Calculated properties

Formula & Symmetry & Method & Result \\
\hline
triclinic C$_{15}$H$_{16}$INO & P$\bar{1}$ & r2SCAN+rVV10 shifted to the HSE06 gap & zero-frequency electronic refractive index 1.99; ε$_{∞}$ 3.94; refractive index n (λ = 589 nm) 2.27; long-wavelength refractive-index anisotropy 0.776; 589 nm birefringence 1.297; optical absorption edge at 1 μm⁻¹ (direct transitions only) 2.50 eV \\
hexagonal B$_{4}$FeNb & P6/mmm & DFT (r2SCAN) & R(450 nm) 54 %; R(550 nm) 56 %; R(633 nm) 57 %; R(650 nm) 57 % \\